Simulation summary

We ran r²SCAN+rVV10 shifted to the HSE06 gap on C7H10I2N2OSe [P-1] and found that its V_d is 8.1.
When the point defect Vac(O) in monoclinic AgInS2O8 [C2/m] (Wyck. 4i, x/a = 0.27, y/b = 0, z/c = 0.11) is calculated with HSE (remark: further charges may be stable), the transition level (2+/0) above E_v is 0.66 eV and the transition level (2+/0) below E_c is 3.65 eV.
We ran r²SCAN on the point defect Vac(Zn)^0 in hexagonal ZnNiPr [P-62m] (Zn-rich conditions) (remark: ends as Ni on Zn's site, 2.9 Å from a vacancy of Ni) and found that its formation enthalpy is 0.86 eV.
When hexagonal Co7P4 [P-6m2] is calculated with r²SCAN + spin-orbit coupling, the magnetocrystalline anisotropy energy per unit volume is 0.042 MJ/m³ and the magnetic anisotropy energy (MAE) is 0.0078 meV per magnetic atom.
We ran HSE06 + spin-orbit coupling on electrons in ZnS [P3m1] and found that its S (300 K, doping 1e+18 cm⁻³) is -284 uV/K, its S (300 K, doping 1e+19 cm⁻³) is -111 uV/K and its S (300 K, doping 1e+20 cm⁻³) is -30 uV/K.
We ran r²SCAN + spin-orbit coupling on tetragonal InMnTiHf [P4mm] and found that its magnetocrystalline anisotropy energy per unit volume is 0.83 MJ/m³ and its magnetic anisotropy energy (MAE) is 0.38 meV per magnetic atom.
When the point defect La(Ba) in tetragonal PtSm2BaO5 [P4/mbm] (defect formation energy minimized over growth conditions) is calculated with r²SCAN with HSE06 band edges (remark: further charges may be stable), the defect formation energy at mid-gap is 1.68 eV.
When triclinic GaInZnSe3S [P1] is calculated with r²SCAN+rVV10, the √⟨u²⟩ per Cartesian component for Zn at 298 K is 0.115 angstrom, the √⟨u²⟩ per Cartesian component for In at 298 K is 0.108 angstrom, the √⟨u²⟩ per Cartesian component for Ga at 298 K is 0.108 angstrom, the √⟨u²⟩ per Cartesian component for Se at 298 K is 0.105 angstrom and the √⟨u²⟩ per Cartesian component for S at 298 K is 0.107 angstrom.